Formula; Symmetry; System; Theory; Result
orthorhombic Al2InNAs2; Imm2, #44; lattice parameters set to InAl2NP2 values; DFT (r2SCAN); calculated smallest direct gap 0.744 eV
tetragonal Bi2AsN; P4/mmm, #123; -; hybrid DFT (HSE06); formation enthalpy 0.88 eV/atom